First-principles data

Compound & Symmetry & Theory & Change in cohesive energy on going from DFT to diffusion QMC [eV per atom] \\
\hline
monoclinic BaClF5 & #11 & diffusion Monte Carlo on cohesion (with LDA's fixed nodes, against r2SCAN) & -0.16 \\
rhombohedral barium zirconium borate (BaZr(BO3)2) & #148 & diffusion Monte Carlo on cohesion (with LDA's fixed nodes, against r2SCAN) & -0.03 \\
orthorhombic cesium strontium iodide (CsSrI3) & #62 & diffusion Monte Carlo on cohesion (with LDA's fixed nodes, against r2SCAN) & 0.11 \\
orthorhombic BaMgTe2 & #62 & diffusion Monte Carlo on cohesion (with LDA's fixed nodes, against r2SCAN+rVV10) & -0.18 \\